Computed values

| Compound | Space group | Method | Magnetic moment [μB per atom] |
|---|---|---|---|
| vanadium pentoxide | Pmmn | PBE0 | 0.00 |
| orthorhombic barium bromide | Pnma | r2SCAN meta-GGA | 0.00 |
| D022 niobium trialuminide | I4/mmm | r2SCAN meta-GGA | 0.00 |
| CuNi3MgLa | R3m | r2SCAN meta-GGA | 0.00 |
| Cu2TlGa5 | P4/nmm | r2SCAN meta-GGA | 0.00 |
| Na2NbWO5N | Pc | r2SCAN meta-GGA | 0.00 |
| Pd3Si | R-3c | r2SCAN meta-GGA | 0.00 |
| AlNaSe2 | I4/mcm | HSE06+D3 | 0.00 |
| Y2(CN2)3 | C2/m | r2SCAN meta-GGA | 0.00 |
| ScRh6Ir | Fm-3m | DFT (PBEsol) | 0.00 |
| Al2GaLi3O6 | Pna2_1 | r2SCAN meta-GGA | 0.00 |
| CrP2 | Cmc21 | r2SCAN meta-GGA | 0.00 |
| copper tungsten selenide | Pma2 | r2SCAN+D4 | 0.00 |
| β1-AlCu3 | - | r2SCAN meta-GGA | 0.00 |
| TlSbO2 | C2/c | r2SCAN+rVV10 | 0.00 |
| YBiNb2O8 | P2 | r2SCAN+rVV10 | 0.00 |
| IrLa2I | R-3m | DFT-LDA | 0.00 |
| AuSnSb8 | R-3m | r2SCAN meta-GGA | 0.00 |
| K4Po3 | P6_3mc | r2SCAN+rVV10 | 0.00 |
| CoP3 | Im-3 | r2SCAN meta-GGA | 0.00 |
| Ag3PtY4 | Im-3m | DFT (PBEsol) | 0.00 |
| NiMoB2 | Amm2 | r2SCAN meta-GGA | 0.00 |
| WMgB4 | Cmmm | r2SCAN meta-GGA | 0.00 |
| OsTc2C | P-6m2 | r2SCAN meta-GGA | 0.00 |